First-principles data

tantalum ruthenium phosphide (TaRuP) [#216] was studied in r2SCAN+rVV10, where its me* equals 0.30 m₀.
Within rev-vdW-DF2, BiIn2P [#122] is found to have a theoretical band-gap energy of 0.0 eV.